Q: What does DFT-PBEsol give for the (010) surface of MgCd2Zn2S5 (Cm) (7.9 Å film)?
A: The E_vac − E_VBM is 6.14 eV.